Computed values

transition-state theory on optB88-vdW//r2SCAN+rVV10 run on OH/H-terminated Si(100)-(2×1) (one of each per dimer, all OH on the same side of the dimer row), reaction O-H* + MoCl5 → O-MoCl4* + HCl, 1.18 nm² cell, gas at 10 Pa (remark: r2SCAN+rVV10 missed its lab check on sticking probabilities; a lower, reacted state exists; includes a surface proton's move; other bonds change too) finished: Arrhenius activation energy referenced to the adsorbed state at 250 °C = 0.70 eV, decadic logarithm of the rate coefficient in s⁻¹ for reaction out of the adsorbed state at 250 °C = 7.9
transition-state theory on rev-vdW-DF2//r2SCAN+rVV10 run on amorphous Ta2O5 surface with an OH density of 4.7 nm⁻² and chemisorbed O-Ru(EtCp)* formed when Ru(EtCp)(dmpd) reacts at O-H* and releases Hdmpd, reaction Ru(EtCp)* + H2 → RuH(EtCp)* + H* (with that H on an atom that held the fragment), 1.27 nm² cell, gas at 10 Pa (remark: not checked against measurements; one patch of a glass that a learned potential made; the precursor's own reaction is doubtful; the slab has a lower form) finished: log10 of the backward rate constant (s⁻¹) at 250 °C = 8.0
transition-state theory on optB88-vdW//r2SCAN+rVV10 run on clean (111) facet of Cu, RuO4 adsorbed on a full inhibitor layer of 1-octanethiol (bound by OctSH → C8H17S* + ½ H2; 6.1 per nm²), 1.48 nm² cell (remark: not checked against measurements; with estimated vibrations) finished: Arrhenius activation energy of molecular desorption at 250 °C = 0.67 eV, log10 of the molecular desorption rate constant in s⁻¹ at 150 °C = 7.4, log10 of the molecular desorption rate constant in s⁻¹ at 250 °C = 8.9, log10 of the molecular desorption rate constant in s⁻¹ at 350 °C = 10.0
optB88-vdW//r2SCAN+rVV10 run on TiN(111) capped by 1 ML O in the next-layer N positions, with one in three O bearing H, reaction C5H13O3Si* + H2 → C5H14O3Si + H* at a full inhibitor layer of trimethoxy(propyl)silane (bound by Si(nPr)(OMe)3 + H* → SiC5H13O2* + CH4O; 1.8 per nm²), 1.62 nm² cell (remark: r2SCAN+rVV10 missed its lab check on layers' densities and losses) finished: activation barrier from the adsorbed state = 2.58 eV, transition-state energy relative to the separated reactants = 2.43 eV, reaction energy to the adsorbed products, relative to the separated reactants = 1.33 eV, overall energy change of reaction from isolated reactants to isolated products = 2.80 eV, gaseous product desorption energy = 1.47 eV
rev-vdW-DF2//r2SCAN+rVV10 run on a-SiO2 (4.1 OH/nm²), bis(1-dimethylamino-2-propoxo)copper adsorbed, 1.45 nm² cell (remark: not checked against measurements; one patch of a glass that a learned potential made; the slab has a lower form) finished: adsorption energy for molecular (undissociated) adsorption, negative if favourable = -1.91 eV
rev-vdW-DF2//r2SCAN+rVV10 run on a-HfO2 (6.7 OH/nm²), reaction O-H* + Mo(NtBu)2(NMe2)2 → O-Mo(NtBu)(NHtBu)(NMe2)2* (Mo(NtBu)2(NMe2)2 = bis(tert-butylimido)bis(dimethylamido)molybdenum), 2.39 nm² cell (remark: r2SCAN+rVV10 missed its lab check on barriers; one patch of a glass that a learned potential made) finished: activation barrier from the adsorbed state = 0.26 eV, transition-state energy relative to the separated reactants = -0.96 eV
optB88-vdW//r2SCAN+rVV10 run on a-Al2O3 (7.2 OH/nm²), reaction O-H* + MoO2(acac)2 → O-MoO2(acac)* + Hacac (MoO2(acac)2 = bis(acetylacetonato)dioxomolybdenum) at a full inhibitor layer of acetylacetone (enol) (bound by Hacac + OH* → C5H7O2* + H2O; 3.6 per nm²), less one molecule per cell,, 1.11 nm² cell (remark: not checked against measurements; one patch of a glass that a learned potential made; the inhibitors move aside, over an unknown barrier; the slab has a lower form; the top may be a constrained point on the way into the layer) finished: transition-state energy relative to the separated reactants = -0.16 eV
r2SCAN+rVV10 run on clean (110) facet of W, reaction [C5H7O2]* + WF6 → F* + [C5H7O2]WF5* at a full inhibitor layer of acetylacetone (enol) (bound by Hacac → C5H7O2* + ½ H2; 2.7 per nm²), 1.48 nm² cell (remark: not checked against measurements; the adsorbed precursor is ionized, so this holds only at about one per cell) finished: activation barrier from the adsorbed state = 1.40 eV